Task: estimate the DFT (r2SCAN) result for a zirconium atom occupying a lanthanum lattice site (Zr_La) in cubic La2O3 (Ia-3, No. 206) (Wyckoff 8a site, 6-fold coordinated by O, mean neighbour distance 2.45 Å) (remark: this charge state isn't settled).
Answer: QTAIM charge of the Zr atom with the defect in the +1 charge state 2.65 e and QTAIM charge of the Zr atom with the defect in the -1 charge state 1.99 e

Q: What does r2SCAN+rVV10 give for a top Zr atom (originally bonded to 6 F; already out on the surface, 6.4 Å from its lattice site) carrying 3 Cl (the surface has 3 F fewer) on fluorinated m-ZrO2(-111) with 18.0 F/nm² (rebuilt surface, 1.33 nm² simulation cell) (remark: the surface has many rebuilt forms, and lower ones may exist; the surface is metastable, as it has a lower form)?
A: The Zr Bader charge is 2.55 e, the total ligand charge from Bader analysis is -1.76 e, the outward atomic displacement of Zr is 0.01 Å, the shortest surface bond of the Zr atom is 2.20 Å and the residual coordination number of the Zr atom to the surface is 3.